[DFT-PBEsol] TiSiO4 (P2) (remark: doubtful): harmonic mean of the directional hole effective masses = 2.249 mₑ
[rev-vdW-DF2] SiH (P-3m1), -3% biaxial strain in the (0001) plane (remark: doubtful): harmonic mean of the directional hole effective masses = 0.295 mₑ
[GFN1-xTB (tight binding)] trigonal GeSi2 (P-3m1, #164), +2.4% uniaxial deformation along [1-100]: harmonic mean of the directional hole effective masses = 0.229 mₑ, E_strain = 4.437 meV atom⁻¹, σ_uniaxial (tensile > 0) = 2.611 GPa
[rev-vdW-DF2] orthorhombic ordered Mo0.75W0.25S2 (Pmm2, #25): harmonic mean of the directional hole effective masses = 0.684 mₑ
[DFT-PBEsol] rhombohedral Na2BiSbO6 (R3, #146) (remark: doubtful): harmonic mean of the directional hole effective masses = 4.316 mₑ
[DFT (LDA)] orthorhombic Be2SnSiN4 (Ama2, #40): harmonic mean of the directional hole effective masses = 0.672 mₑ, energy per atom referenced to the I-4 atomic arrangement = 77.26 meV atom⁻¹
[DFT (LDA)] orthorhombic YScIn2N4 (Fmmm, #69), +3% uniaxial deformation along [010]: harmonic mean of the directional hole effective masses = 0.471 mₑ
[DFT-r2SCAN] orthorhombic Ba3HfTi2O9 (Amm2, #38), -1.2% uniaxial deformation along [001] (remark: doubtful): harmonic mean of the directional hole effective masses = 1.345 mₑ
[DFT-PBEsol] tetragonal ordered In0.5Ga0.5N (P-4m2, #115) (remark: doubtful: the gap is so narrow that the bands may be inverted): harmonic mean of the directional hole effective masses = 0.108 mₑ
[PBE+D3(BJ)] ZrCl4 (P2/c) (remark: doubtful): harmonic mean of the directional hole effective masses = 1.843 mₑ
[DFT-r2SCAN] tetragonal Ba2TiSnO6 (P4/mmm, #123), -1.2% uniaxial deformation along [001] (remark: doubtful): harmonic mean of the directional hole effective masses = 1.218 mₑ
[DFT (LDA)] β-Zn2V2O7 (C2/m), -3.6% uniaxial strain along [100] (remark: doubtful): harmonic mean of the directional hole effective masses = 3.095 mₑ